At the ωB97X-D3(BJ) level, gaseous Pd(OH) (name: hydroxopalladium) shows a r(Pd-O) of 1.948 Å.